According to r²SCAN+SOC, the (110) surface of TiHfSi4 (Pmma, no. 51) (7.6 Å film) has a DOS within ~0.2 eV of E_F of 0.377 states/eV per atom.

At the DFT-PBEsol level, the (010) surface of Au4ZnGe (Fddd) (4.5 Å film) shows a DOS within ~0.2 eV of E_F of 0.439 states/eV per atom.